DFT results

formula; symmetry; case; theory; ⁶⁹Ga quadrupole coupling constant [MHz]; integrated spin magnetization in the atom's Voronoi volume [electrons]
β-gallium(III) oxide; C2/m; Co on the Ga site, charge +1, spin 1/2, on the Ga site with 6 O at a mean 2.00 Å, about Cs symmetry, nucleus: Ga with 6 O at 1.92 to 2.13 Å, 3.09 Å from the atom with the most spin, mean of 2 alike; r2SCAN on HSE06 geometries; 9.86; 0.001